Computed values

monoclinic HfO₂(001) after fluorination, with 7.6 F atoms/nm² in bridge sites, F atom (bonded to C, and to Hf of the surface) of intact adsorbed CHF3, coverage 0.95 per nm²
functional: HSE06 ΔSCF on r²SCAN+rVV10 geometries
remark: not checked against measurements; one of several forms of this termination; the surface is metastable, as it has a lower form
chemical shift ΔE_b of the fluorine 1s binding energy relative to fluorine bonded to carbon in CHF₃ vapour: -0.66 eV